| crystal | space group | method | result |
|---|---|---|---|
| C9H10N4O2S | P-1 | r²SCAN+rVV10 | electron DOS effective mass 6.8 m_0; CB effective density of states at room temperature 4.5e+20 per cm³; CB1–CB2 separation 0.18 eV; hole eff. mass 3.7 m_0; hole DOS mass m_dh 5.5 m_0; effective density of states in the valence band at room temperature 3.2e+20 per cm³ |
| TlNpS₂F | #11 | r²SCAN+rVV10 | electron DOS effective mass 11 m_0; CB effective density of states at room temperature 9.2e+20 per cm³; ΔE to next CB (same spin) 0.00 eV; opposite-spin CB edge relative to the overall CB minimum 0.80 eV; hole eff. mass 3.6 m_0; hole DOS mass m_dh 5.7 m_0 |
| Rb₂BaPb₂S₄ | #12 | r²SCAN+rVV10 | electron DOS effective mass 0.69 m_0; CB effective density of states at room temperature 1.4e+19 per cm³; CB1–CB2 separation 0.84 eV; hole eff. mass 1.2 m_0; hole DOS mass m_dh 2.8 m_0; effective density of states in the valence band at room temperature 1.2e+20 per cm³ |
| MoTeSe | #160 | r²SCAN+rVV10 | electron DOS effective mass 2.0 m_0; CB effective density of states at room temperature 7.3e+19 per cm³; CB1–CB2 separation 0.73 eV; hole eff. mass 1.1 m_0; hole DOS mass m_dh 1.1 m_0; effective density of states in the valence band at room temperature 3e+19 per cm³ |
| C₁₄H₁₂N₆S₂ | #2 | r²SCAN+rVV10 | electron DOS effective mass 13 m_0; CB effective density of states at room temperature 1.2e+21 per cm³; CB1–CB2 separation 0.00 eV; hole eff. mass 9.8 m_0; hole DOS mass m_dh 9.6 m_0; effective density of states in the valence band at room temperature 7.5e+20 per cm³ |
| Cs2TlWF6 | Fm-3m | r²SCAN+U | electron DOS effective mass 1.4 m_0; CB effective density of states at room temperature 4.1e+19 per cm³; ΔE to next CB (same spin) 0.65 eV; opposite-spin CB edge relative to the overall CB minimum 0.20 eV; hole eff. mass 28 m_0; hole DOS mass m_dh 24 m_0 |
| C₁₄H₁₁F₂N₃S | #2 | r²SCAN+rVV10 | electron DOS effective mass 7.2 m_0; CB effective density of states at room temperature 4.8e+20 per cm³; CB1–CB2 separation 0.19 eV; hole eff. mass 34 m_0; hole DOS mass m_dh 14 m_0; effective density of states in the valence band at room temperature 1.4e+21 per cm³ |
| RbBiNiCl₆ | #149 | r²SCAN+U+rVV10 | electron DOS effective mass 12 m_0; CB effective density of states at room temperature 9.8e+20 per cm³; ΔE to next CB (same spin) 0.03 eV; opposite-spin CB edge relative to the overall CB minimum 1.02 eV; hole eff. mass 20 m_0; hole DOS mass m_dh 15 m_0 |